Computed values

According to transition-state theory on rev-vdW-DF2//r2SCAN+rVV10, bis(cyclopentadienyl)ruthenium adsorbed on a full inhibitor layer of butylphosphonic acid (bound by BuPO3H2 + OH* → PC4H10O3* + H2O; 3.4 per nm²) on a-SiO₂ with a surface OH coverage of 4.1 per nm² (1.45 nm² surface unit cell, gas-phase pressure of 10 Pa) (remark: not checked against measurements; one patch of a glass that a learned potential made; the slab has a lower form; with estimated vibrations) has a base-10 logarithm of the equilibrium fractional coverage of the intact adsorbate at 250 °C, without reactions of -6.2.